Computed values

1. RuIn3 (space group P42/mnm), applied [001]–[110] shear of +1.2%: r²SCAN (remark: without LO-TO splitting) highest Γ-point phonon frequency 246 1/cm
2. Mg3Ti4Al (space group P4/mmm): HISS volume 17.8 A^3/atom
3. Ti3In (space group I4/mmm): GGA-PBEsol average DOS within approximately ±0.2 eV of the Fermi level 0.955 states/eV per atom, average band velocity magnitude at EF 2.397 10⁵ m/s, polarization-averaged intraband plasma energy 3.214 eV, unscreened plasma energy in the basal plane 3.708 eV, Drude plasma energy ħω_p along the c axis 1.867 eV, direction-averaged ρλ 14.56 10⁻¹⁶ Ω m²
4. cubic ZnS: ωB97X calculated smallest direct gap 8.033 eV; vs measured: band gap = 3.8 eV (zincblende, direct)
5. Ga4B2As3Sb3 (space group P3m1), (0001) biaxial strain, ε = +0.5%: r²SCAN lowest Γ-point phonon frequency excluding acoustic modes (imaginary reported as negative) 35.30 1/cm
6. Mg2Zn3O5 (space group Cm): LDA conduction-band effective mass 0.23 m0
7. Ca2AuP (space group Fm-3m): vdW-DF3-opt2 E_form -1.00 eV atom⁻¹
8. Y2Ir2In (space group Immm), (100) biaxial strain, ε = +1.5%: LDA volume 20.8 A^3/atom
9. Ba2Y2Ag2S2Te3Se (space group Cm): GGA-PBEsol bulk modulus B 49 GPa
10. SnSi7 (space group P3m1), -2.4% uniaxial strain along [1-100], other dimensions held: GFN1-xTB (tight binding) average DOS within approximately ±0.2 eV of the Fermi level 0.122 states/eV per atom, energy relative to the unstrained structure 5.592 meV/atom, longitudinal stress in uniaxial tension (+) or compression (−) -3.141 GPa
11. RhSn2 (space group Fm-3m): r²SCAN E_form -0.40 eV atom⁻¹
12. Ba2AgAuO4 (space group C2/m): AM05 conduction-band effective mass 0.67 m0
13. TlScTe2 (space group R3m): PET-OMat-S (machine-learned potential) (remark: without LO-TO splitting) highest Γ-point phonon frequency 224 1/cm
14. MnIrCoGe (space group F-43m): r²SCAN volume 13.0 A^3/atom
15. Ta4C (space group I41/amd), lattice fixed to that of V4C: optB88-vdW calculated energy band gap 0.00 eV
16. Cd2HgZnTe4 (space group R3m): r²SCAN (remark: doubtful) mean κ_lat (T = 300 K) 1.717 W/m-K, c-axis lattice thermal conductivity at 300 K 1.147 W/m-K, mean phonon thermal conductivity κph at 300 K, excluding phonon-isotope scattering 1.734 W/m-K
17. Rh3Ru (space group Pm-3m): HISS (remark: without LO-TO splitting) highest Γ-point phonon frequency 239 1/cm
18. Mo2S3Se (space group Pm): rVV10 E_form -0.87 eV atom⁻¹
19. antiperovskite La3InO (space group Pm-3m), at 1 GPa: r²SCAN lowest Γ-point phonon frequency excluding acoustic modes (imaginary reported as negative) 89.02 1/cm
20. rhombohedral perovskite KNbO3: HSE06 lowest Γ-point phonon frequency excluding acoustic modes (imaginary reported as negative) 183.9 1/cm
21. SbTe3Se2 (space group Pm): GGA-PBEsol E_form -0.06 eV atom⁻¹
22. LiPr2O3H (space group Immm): MACE-MPA-0 (machine-learned potential) VRH shear modulus G 82.19 GPa, VRH-averaged elastic modulus E 204.3 GPa, Voigt-Reuss-Hill Poisson ratio ν_VRH 0.243, longitudinal wave velocity of the polycrystalline aggregate 6.042 km s⁻¹, speed of sound (shear waves, polycrystal) 3.520 km s⁻¹, Debye temperature from elastic constants 506.6 K
23. RuRh4Al5 (space group P4/m): r²SCAN average DOS within approximately ±0.2 eV of the Fermi level 0.148 states/eV per atom
24. Na2InGaSe4 (space group I-4): AM05+SOC (remark: doubtful: it includes the strain energy of another functional's geometry) E_form -0.81 eV atom⁻¹